Compound & Symmetry & System & Theory & Remark & Result \\
\hline
hexagonal Hf4SnC2Se & P-6m2 & - & MACE-MPA-0 (machine-learned potential) & - & V/N 17 Å³ per atom \\
monoclinic Ga2S5 & C2/m & - & rVV10 & - & K0 25 GPa \\
tetragonal Mo2RuNi & P4/mmm & - & PBEsol & - & N(E) within ~0.2 eV of EF 0.632 states/eV per atom; average Fermi velocity 5.063 10⁵ m/s; Hill shear modulus 130.0 GPa; Young's modulus (Voigt–Reuss–Hill average) 338.6 GPa; C11 375.9 GPa; C12 262.5 GPa \\
tetragonal FeCd2Ag & P4/mmm & +3% biaxial strain parallel to (001) & HSE12s & doubtful & strain energy 8.294 meV per atom; avg. in-plane stress (+ = tension) 2.077 GPa \\
α-TiPt & - & - & SG4 & without LO-TO splitting & top zone-centre optical mode 262 1/cm \\
monoclinic ZnGaAlS2O2 & C2 & -1% biaxial strain parallel to (001) & MGGAC & - & calculated minimum direct band gap 2.537 eV \\
tetragonal NiAl4Pb & P4/mmm & - & r2SCAN & - & V/N 19 Å³ per atom \\
trigonal SnMo3Se2Te6 & P3m1 & - & HSE06 & - & calculated bandgap 0.0 eV \\
orthorhombic InAl2B2N5 & Imm2 & +1.5% uniaxial deformation along [001] & HSE06 & - & calculated minimum direct band gap 3.476 eV; strain energy 2.355 meV per atom; applied uniaxial stress (σ > 0 for tension) 5.586 GPa \\
hexagonal NbIrIn & P-62m & - & vdW-DF-C09 & doubtful: it includes the strain energy of another functional's geometry & ΔHf -0.3 eV atom⁻¹ \\
τ-MnAl & - & +1% uniaxial deformation along [100] & r2SCAN & - & lowest optical-branch frequency at the BZ center (negative for an imaginary mode) 280.1 1/cm \\
tetragonal CdAs2 & I4_122 & under biaxial strain of -4.5% in the (110) plane, other dimensions fixed & HSE06 & - & calculated minimum direct band gap 1.701 eV; strain energy 42.88 meV per atom; avg. in-plane stress (+ = tension) -6.720 GPa \\
monoclinic Ag2HgSnTeSe3 & Cm & - & HSE06 & doubtful: the gap is so narrow that the bands may be inverted & electron effective mass m* 0.04 m_0 \\
orthorhombic Al3PAsSb & C222_1 & - & PBEsol & - & V/N 24 Å³ per atom \\
monoclinic CuAg2C3N3S3 & Cm & +3.6% biaxial strain parallel to (001) & LDA & - & V/N 20 Å³ per atom \\
monoclinic In2Ga2S3Se & Cm & - & PBEsol & doubtful: it includes the strain energy of another functional's geometry & ΔHf -0.6 eV atom⁻¹ \\
monoclinic Ba4PIBr4 & Cm & - & PBEsol & - & electron effective mass m* 0.51 m_0 \\
CaCdZn3Se5 & Imm2 & - & AM05 & - & harmonic mean of the directional hole effective masses 0.794 m_0 \\
Al4N3P & P3m1 & - & HSEsol & - & N(E) within ~0.2 eV of EF 0.019 states/eV per atom; Hill shear modulus 87.15 GPa; Young's modulus (Voigt–Reuss–Hill average) 222.2 GPa; C11 292.8 GPa; C12 98.02 GPa; C13 97.47 GPa \\
monoclinic Mg2NiN2 & C2/m & +1.5% biaxial strain parallel to (001) & HSE06 & doubtful & calculated bandgap 1.0 eV \\
tetragonal CaMo2O4 & I4_1/amd & +2.4% uniaxial deformation along [100] & PBEsol+DMFT & - & largest lasting magnetic moment of any d shell in the paramagnetic regime 1.721 μ_B; maximum instantaneous local moment of a d shell 2.219 μ_B \\
tetragonal Sr2CuZnN & P4/mmm & - & PBEsol & - & V/N 21 Å³ per atom \\
rhombohedral ordered AlAs0.8Sb0.2 & R3m & fixed Ga5As4Sb cell & evGW0@PBEsol & - & calculated minimum direct band gap 1.857 eV \\
hexagonal NiCuAl2 & P-6m2 & - & LDA & - & V/N 12 Å³ per atom \\
L11 PtPd & R-3m & - & PET-MAD-S 1.6 (machine-learned potential) & - & V/N 15 Å³ per atom \\
tetragonal BVO4 & I4_1/amd & - & PBEsol & doubtful & mean clamped-ion dielectric constant 10.47; direction-averaged n(0) 3.236 \\
orthorhombic La2NiRhGe6 & Amm2 & - & MACE-MPA-0 (machine-learned potential) & - & polycrystalline shear wave velocity 2.446 km/s; θD from elastic constants 301.1 K \\
orthorhombic Pd6In3Tl2Ga & Cmmm & - & r2SCAN & - & ΔHf -0.4 eV atom⁻¹ \\
gamma''-NbNi3 & I4/mmm & -1% uniaxial strain along [001] & HSE06 & without LO-TO splitting & top zone-centre optical mode 251 1/cm \\
orthorhombic ordered Hf0.5Ti0.5N & Pmma & fixed HfMoN2 cell & r2SCAN & - & resistivity ρ at 300 K 35 micro-ohm cm \\
triclinic Hg3Sb2Cl2 & P-1 & - & r2SCAN+D3(BJ) & doubtful: the gap is so narrow that the bands may be inverted & electron effective mass m* 0.13 m_0 \\
YCo2Si2 & I4/mmm & - & PBEsol & - & phonon contribution to the basal-plane electrical resistivity at room temperature 17.50 micro-ohm cm; c-axis ρe-ph at room temperature 9.698 micro-ohm cm; electron-phonon coupling strength λ 0.189; average distance an electron travels between collisions at room temperature 10.88 nm \\